Simulation summary

Q: What does r2SCAN on HSE06 geometries give for Sb_Al in sapphire (aluminum oxide) (charge -1, spin 1/2, about C3 symmetry, nucleus: Al with 6 O at 1.88 to 2.00 Å, 3.17 Å from the atom with the most spin) (remark: the isotropic part lacks core polarization)?
A: The ²⁷Al isotropic hyperfine coupling constant is -4.54 MHz and the ²⁷Al dipolar hyperfine coupling b (A∥ = a_iso + 2b) is 1.76 MHz.

Task: estimate the HSE06 hybrid DFT result for C_N-H_i in w-aluminum nitride (charge -1, spin 1/2, about Cs symmetry, nucleus: Al with 4 N at 1.85 to 1.90 Å, 4.06 Å from the atom with the most spin, mean of 2 alike) (remark: this charge is never the stable one; the isotropic part lacks core polarization).
Answer: ²⁷Al isotropic hyperfine coupling constant 15.0 MHz and ²⁷Al dipolar hyperfine coupling b (A∥ = a_iso + 2b) 1.09 MHz